| compound | symmetry | case | functional | energy relative to the unstrained structure [meV atom⁻¹] | uniaxial stress σ (positive in tension) [GPa] |
|---|---|---|---|---|---|
| Mg2ZrO4 | Imma | +1% uniaxial strain parallel to [010] | PBEsol | 0.849 | 2.448 |